Calculated properties

HSE03 run on CoNi3Cu2 (space group Pmn21, no. 31), (100) surface plane, slab thickness = 7.4 Å finished: near-Fermi-level density of states (DOS, window half-width ≈ 0.2 eV) = 0.270 states/eV per atom, spin polarization around the Fermi energy = -12.41 %, maximum spin magnetic moment on a single atom = 2.063 μ_B
HSE12 run on TiTa2NbMo4 (space group R-3m, no. 166), (11-20) surface plane, slab thickness = 6.8 Å finished: WF = 4.79 eV
DFT (PBEsol) run on Pt3SeS5, Sb at the Pt position (next to 6 S) in a sheet, substituted fraction x = 1/9 finished: calculated widest band gap in the vicinity of the Fermi level = 1.453 eV, calculated gap between the highest occupied and lowest unoccupied levels = 0.041 eV
hybrid DFT (HSE06) run on Sc5Sb4Se (space group Immm, no. 71), neutral interstitial Sc, 30-atom supercell finished: near-Fermi-level density of states (DOS, window half-width ≈ 0.4 eV) = 0.377 states/eV per atom
hybrid DFT (HSE06) run on RbKCuAs (space group P21/m, no. 11), Cs at the Rb position, substituted fraction x = 1/8 finished: calculated widest band gap in the vicinity of the Fermi level = 1.743 eV, calculated gap between the highest occupied and lowest unoccupied levels = 1.743 eV
rVV10 run on In5Ga3P3As5 (space group Pmm2), neutral As-on-In antisite (next to 2 As and 2 P), 32-atom cell, from the pure elements (remark: doubtful: it includes the strain energy of another functional's geometry) finished: formation energy = 1.49 eV
DFT (r2SCAN) run on Ta4Nb2TiC7 (space group Cm, no. 8), neutral Ta-on-Nb antisite defect (site 2 of 2), pure-element reservoirs, 42-atom supercell finished: formation energy = -0.14 eV
hybrid DFT (HSE06) run on Cs3K2AuAs2, (11-20) thin film, slab thickness of about 9 Å, indexed in the ordered cell, Au atoms nearest the surface replaced with Cu (remark: doubtful: this k-mesh is coarse for a metal) finished: valence band maximum below the vacuum level = 2.35 eV